First-principles data

Formula  System  Method  Remark  Result
tetragonal-phase (P4mm) PbTiO3(001) with SrO-terminated SrRuO3(001) top and bottom contacts shorted together  9 cation planes thick, ending in TiO2, cubic perovskite SrRuO3 strained to fit the film, abrupt single-domain model, polarity named as it started, planes counted from the interface that the polarization points away from  r2SCAN+rVV10  not checked against measurements; the film lost most of its polarization as it relaxed  cation ⟨q_Bader⟩ in cation layer 7 2.33 e; cation ⟨q_Bader⟩ in cation layer 8 1.44 e; cation ⟨q_Bader⟩ in cation layer 9 2.32 e
short-circuited W(110)/Hf0.5Zr0.5O2(001)/W(110) capacitor with a polar Pca2_1 film  8 cation planes thick, ordered alloy, at -1% biaxial strain, bcc W strained to fit the film, abrupt single-domain model, polarization counted from cubic fluorite, planes counted from the interface that the polarization points away from  r2SCAN+rVV10  not checked against measurements  cation ⟨q_Bader⟩ in cation layer 7 2.66 e; cation ⟨q_Bader⟩ in cation layer 8 2.28 e
metal-ferroelectric-metal stack of (001)-oriented P4mm PbTiO3 and Pt(001) electrodes at zero bias  17 cation planes thick, ending in PbO, at -2% biaxial strain, fcc Pt strained to fit the film, abrupt single-domain model, planes counted from the interface that the polarization points away from  r2SCAN+rVV10  not checked against measurements  cation ⟨q_Bader⟩ in cation layer 7 1.43 e; cation ⟨q_Bader⟩ in cation layer 8 2.27 e; cation ⟨q_Bader⟩ in cation layer 9 1.43 e; cation ⟨q_Bader⟩ in cation layer 10 2.27 e; cation ⟨q_Bader⟩ in cation layer 11 1.43 e; cation ⟨q_Bader⟩ in cation layer 12 2.27 e